First-principles data

According to DFT-r2SCAN, ScZrCoPt [F-43m, #216] has an electrons per atom (filled shells, Pt 5d) of 8.9 and a band centre from the Fermi level (filled shells, Pt 5d) of -4.41 eV.
At the DFT-r2SCAN level, Rb3GdSi2O7 [P63/mmc, #194] shows an effective density of valence states at 300 K of 2.2e+20 per cm³, a distance to the next valence band of its spin of 0.00 eV and a distance to the valence top of the other spin of 0.00 eV.
According to r2SCAN+rVV10, CrTeSe4 [C2/m] has a bulk modulus of 34 GPa.
According to r2SCAN+rVV10, Cd(BrO3)2·2H2O [P212121] has an energy of formation of -0.6 eV per atom.
According to DFT-r2SCAN, Nb14MoZn [P4/mmm, #123] has a resistivity times mean free path along worst axis of 8.52 ×10⁻¹⁶ Ω m².
According to r2SCAN shifted to the HSE06 gap with spin–orbit coupling, LaBi2O4I [P4/mmm, #123] has a refractive index at long wavelengths of 2.51, an electronic permittivity of 6.32, a refractive index at 589 nm of 2.80, a birefringence at long wavelengths of 0.215, a birefringence at 589 nm of 0.343 and an onset of direct absorption at 1 per μm of 1.87 eV.
According to r2SCAN shifted to the HSE06 gap, MgScVS4 [Imma, #74] has a computed onset above band gap of 0.09 eV, an onset of direct absorption at 10 per μm of 3.09 eV, a direct absorption at 589 nm of 2.0 per μm and an efficiency of an ideal solar cell 0.5 μm thick by direct absorption of 21.3 %.
According to r2SCAN+rVV10, CsVOCl4 [C2, #5] has a distance to the next valence band of 0.35 eV.
According to r2SCAN+rVV10, Cs2Rb3BaCl6 [C2/m, #12] has an energy of formation of -2.2 eV per atom.
At the DFT-r2SCAN level, SrAu6Ga2 [C2/m, #12] shows a computed band gap with spin-orbit coupling of 0.00 eV.
At the r2SCAN+rVV10 level, K2PdAs2 [Cmcm] shows an elastic constant (C44) of 18.9 GPa, an elastic constant (C55) of 9.2 GPa and an elastic constant (C66) of 17.8 GPa.
According to r2SCAN+rVV10, Rb2KInSb2 [Ibam, #72] has an electrons per atom (filled shells, In 5p) of 1.9, an electrons per atom (filled shells, Sb 5s) of 1.7, a band centre from the valence band top (filled shells, Sb 5s) of -8.05 eV, an electrons per atom (filled shells, Sb 5p) of 4.2 and a band centre from the valence band top (filled shells, Sb 5p) of -1.00 eV.
According to DFT-r2SCAN, DyCoGe [Pnma, #62] has a plasma frequency of 1.63 eV, a rms Fermi velocity of 2.04 ×10⁵ m/s, a resistivity times mean free path of 41.8 ×10⁻¹⁶ Ω m², a lowest plasma frequency of 1.36 eV, a highest plasma frequency of 1.96 eV and a resistivity times mean free path along best axis of 33.9 ×10⁻¹⁶ Ω m².
According to DFT-r2SCAN, Ta3Nb6Mo [P21/m, #11] has a computed band gap of 0.0 eV.
At the DFT-r2SCAN level, La3IrGa3 [C2/m, #12] shows an electrons per atom (filled shells, Ga 4s) of 1.1, a band centre from the Fermi level (filled shells, Ga 4s) of -6.15 eV, an electrons per atom (filled shells, Ga 4p) of 2.1 and a band centre from the Fermi level (filled shells, Ga 4p) of -1.93 eV.
At the DFT-r2SCAN level, MgFe4Rh5 [P4/mmm, #123] shows a states at the Fermi level of 0.44 per eV per atom.
At the DFT-r2SCAN level, Ca2LaZn2In2 [R-3m, #166] shows an absorption of a small sphere in water (400 to 700 nm) of 21 μm²/μm³ and an absorption of a small sphere in water (700 to 1350 nm) of 5.0 μm²/μm³.
According to DFT-r2SCAN, Sc2NbCo5Si2 [P4/mbm] has an electrons per atom (filled shells, Si 3p) of 3.1 and a band centre from the Fermi level (filled shells, Si 3p) of -4.27 eV.
According to r2SCAN+rVV10, Pa6P2Te3S [C2/m] has a mean interband ε2 from 800 to 2500 nm of 29.
According to r2SCAN+rVV10, ordered Cs1.5Li0.5MgCl4 [P-3m1, #164] has a distance to the next valence band of 0.00 eV.
According to r2SCAN+U, TlCeIn2Cl6 [R3, #146] has a magnetisation of 0.034 T.
According to r2SCAN+rVV10, C8H9NO9Zn [P-1, #2] has an elastic constant (C44) of 20.9 GPa, an elastic constant (C55) of 6.8 GPa, an elastic constant (C66) of 13.2 GPa, an elastic constant (C14) of -3.5 GPa, an elastic constant (C15) of 1.8 GPa and an elastic constant (C16) of 2.0 GPa.
At the r2SCAN+rVV10 level, Ba7Bi3O2 [I4/mmm, #139] shows a mean Bader charge (Ba) of 1.24 e, a mean Bader charge (Bi) of -1.89 e and a mean Bader charge (O) of -1.49 e.
According to r2SCAN+U+rVV10, Cs3NiCl5 [C2/m, #12] has an energy above hull of 50 meV/atom and a density of 3.55 g/cm³.
At the r2SCAN+U level, Rb4CaPu3O8 [R-3m, #166] shows a states at the Fermi level per eV per atom of its element (Ca 3d) of 0.006, a states at the Fermi level per eV per atom of its element (Pu 6d) of 0.034, a states at the Fermi level per eV per atom of its element (Pu 5f) of 1.28 and a states at the Fermi level per eV per atom of its element (O 2p) of 0.045.
At the r2SCAN+rVV10 level, AuAsTe4 [C2/m, #12] shows a field gradient Vzz (As) of -1.72 ×10²¹ V/m², a field gradient's asymmetry (As) of 0.65, a quadrupole coupling size (As) of 12.9 MHz and a highest NQR line (As) of 6.89 MHz.
According to DFT-r2SCAN, Pd8Au2Sn [C2/m, #12] (remark: metallic, and in good metals electrons carry most of the heat) has a bulk over shear modulus of 3.82, a longitudinal sound speed of 4.23 km/s, a transverse sound speed of 1.86 km/s, a mean sound speed of 2.10 km/s, a Debye temperature of 250 K and a minimum lattice thermal conductivity of 0.70 W/(m K).
At the DFT-r2SCAN level, La2CoAl8 [P4/mmm, #123] shows a reflectance (450 nm) of 60 %, a reflectance (550 nm) of 58 %, a reflectance (633 nm) of 61 % and a reflectance (650 nm) of 61 %.
According to r2SCAN+rVV10 shifted to the HSE06 gap, Cs2NaCaCl5 [Cmc21, #36] has a refractive index at long wavelengths of 1.62, an electronic permittivity of 2.64, a refractive index at 589 nm of 1.64, a birefringence at long wavelengths of 0.016, a birefringence at 589 nm of 0.017 and a Abbe number of 48.
According to r2SCAN+rVV10, Y6FeI10 [P-1] has a field gradient Vzz (Fe) of -9.67 ×10²¹ V/m² and a field gradient's asymmetry (Fe) of 0.10.
According to r2SCAN+rVV10, NaLi2AsSe4 [I-42m, #121] has a distance to the next valence band of 0.10 eV.
At the DFT-r2SCAN level, La4AgGeO [Cmcm, #63] shows a reflectance (450 nm) of 44 %, a reflectance (550 nm) of 44 %, a reflectance (633 nm) of 51 % and a reflectance (650 nm) of 53 %.